WC predicts that a Hg-on-Al substitution (site 3 of 3) in monoclinic Al3GaIn2N6 (#8) (dopant: Hg, 16.7%) (remark: doubtful) has a net spin moment of the cell of 0.065 μB and a largest spin moment on one atom of 0.021 μB.